* β-Si3N4(0001) with 6.0 OH and 6.0 NH per nm², after replacing 4.0 OH per nm² by Br, 1.50 nm² cell: HSE06//r2SCAN+rVV10 (remark: the starting surface has a lower form) modification-induced vacuum level shift, measured against the potential deep inside the slab -0.19 eV
* initially clean α-MoO3(010) after 1:2 replacement of oxygen by chlorine (1.5 O nm⁻² replaced), lateral cell area of 1.29 nm²: RPBE//r2SCAN+rVV10 (remark: a rebuilt layer, which a real surface needn't reach; the slab may be too thin) modification-induced vacuum level shift, measured against the potential deep inside the slab -0.40 eV
* Ge(110), with one H on each top Ge atom, after adsorbing 0.7 HCl per nm², 1.36 nm² cell: HSE06//r2SCAN+rVV10 (remark: a rebuilt layer, which a real surface needn't reach; r2SCAN+rVV10 missed its lab check on level shifts) modification-induced vacuum level shift, measured against the potential deep inside the slab 0.26 eV
* initially bare rutile GeO2(110), after replacing 3.7 O per nm² by 2 F each, 1.07 nm² cell: rev-vdW-DF2//r2SCAN+rVV10 (remark: sensitive to the slab's thickness) modification-induced vacuum level shift, measured against the potential deep inside the slab 0.95 eV
* TiO2-terminated tetragonal SrTiO3(001), initially bare, with 5.0 O per nm² each replaced by 2 F, lateral cell area of 1.21 nm²: RPBE//r2SCAN+rVV10 (remark: a rebuilt layer, which a real surface needn't reach; the slab may be too thin) modification-induced vacuum level shift, measured against the potential deep inside the slab 0.67 eV
* hydroxylated α-Al2O3(1-102), with 4.1 terminal OH and 4.1 bridging OH per nm², after adsorbing 6.6 HF per nm², lateral cell area of 1.22 nm²: HSE06//r2SCAN+rVV10 (remark: a rebuilt layer, which a real surface needn't reach; the starting surface has a lower form) modification-induced vacuum level shift, measured against the potential deep inside the slab 0.25 eV
* Cl-substituted anatase TiO2(001), with 3.1 O/nm² of the initially bare surface replaced by 2 Cl per O, lateral cell area of 1.28 nm²: r2SCAN+rVV10 (remark: a rebuilt layer, which a real surface needn't reach; the starting surface has a lower form) modification-induced vacuum level shift, measured against the potential deep inside the slab 1.29 eV
* 4H-SiC(000-1) (top C atoms each bonded to one H) after replacing 1.0 H/nm² with F, lateral cell area of 0.98 nm²: r2SCAN+rVV10 (remark: on the hexagonally stacked one of this polytype's two terraces; this method missed its lab check on level shifts) modification-induced vacuum level shift, measured against the potential deep inside the slab 0.41 eV
* GaN(10-10) with each uppermost Ga singly capped by F and each uppermost N by H, at 8.1 adsorbed HF per nm², lateral cell area of 0.99 nm²: rev-vdW-DF2//r2SCAN+rVV10 (remark: a rebuilt layer, which a real surface needn't reach) modification-induced vacuum level shift, measured against the potential deep inside the slab 0.47 eV
* GaAs(110) surface carrying 13.3 adsorbed fluorine atoms per nm², with no adsorbates beforehand, lateral cell area of 1.35 nm²: rev-vdW-DF2//r2SCAN+rVV10 (remark: a rebuilt layer, which a real surface needn't reach; r2SCAN+rVV10 missed its lab check on level shifts) modification-induced vacuum level shift, measured against the potential deep inside the slab 1.72 eV
* initially bare rutile SnO2(110), after adsorbing 3.1 HF per nm², 1.29 nm² cell: RPBE//r2SCAN+rVV10 (remark: sensitive to the slab's thickness) modification-induced vacuum level shift, measured against the potential deep inside the slab 0.22 eV
* diamond(100)-(2×1), with one H on each dimer atom, after adsorbing 1.0 O per nm², lateral cell area of 1.01 nm²: RPBE//r2SCAN+rVV10 (remark: a rebuilt layer, which a real surface needn't reach; r2SCAN+rVV10 missed its lab check on level shifts) modification-induced vacuum level shift, measured against the potential deep inside the slab 0.24 eV
* silicon (100) surface, initially bare with p(2×2) buckled dimers, with 13.5 × 10¹⁴ S atoms/cm² adsorbed, lateral cell area of 1.18 nm²: HSE06//r2SCAN+rVV10 (remark: a rebuilt layer, which a real surface needn't reach; r2SCAN+rVV10 missed its lab check on level shifts) modification-induced vacuum level shift, measured against the potential deep inside the slab 0.37 eV
* AlN(0001) surface precovered with 3/4 ML NH2 and 1/4 ML NH3 atop Al, with 8.0 HCl per nm² then adsorbed, lateral cell area of 1.00 nm²: r2SCAN+rVV10 (remark: the polar slab has an unscreened field) modification-induced vacuum level shift, measured against the potential deep inside the slab 1.67 eV
* Y2O3(111) (bixbyite phase, fluorinated, 3.1 μ-F/nm²) + 0.5 adsorbed HF/nm², lateral cell area of 1.94 nm²: HSE06//r2SCAN+rVV10 modification-induced vacuum level shift, measured against the potential deep inside the slab -0.32 eV
* initially uncovered monoclinic-phase WO3 (001) facet following adsorption of 2.8 HF per square nanometre, lateral cell area of 1.08 nm²: RPBE//r2SCAN+rVV10 modification-induced vacuum level shift, measured against the potential deep inside the slab 0.12 eV
* initially bare α-quartz SiO2(0001), closed by siloxane bridges, after replacing 1.4 O per nm² by S, 1.44 nm² cell: r2SCAN+rVV10 modification-induced vacuum level shift, measured against the potential deep inside the slab -0.04 eV
* a rearranged form of amorphous HfO2 with F, after adsorbing 5.0 HF per nm², 1.20 nm² cell: rev-vdW-DF2//r2SCAN+rVV10 (remark: a rebuilt layer, which a real surface needn't reach; one patch of a glass that a learned potential made) modification-induced vacuum level shift, measured against the potential deep inside the slab -0.31 eV
* a rearranged form of bare monoclinic ZrO2(001), after replacing 5.6 O per nm² by S, 1.07 nm² cell: RPBE//r2SCAN+rVV10 (remark: a rebuilt layer, which a real surface needn't reach) modification-induced vacuum level shift, measured against the potential deep inside the slab 0.91 eV
* (100) surface of Si0.5Ge0.5, reconstructed p(2×2) with buckled dimers and initially bare, after adsorbing 6.5 H per square nanometre, lateral cell area of 1.23 nm²: r2SCAN+rVV10 (remark: one random arrangement of the alloy; this method missed its lab check on level shifts) modification-induced vacuum level shift, measured against the potential deep inside the slab -0.32 eV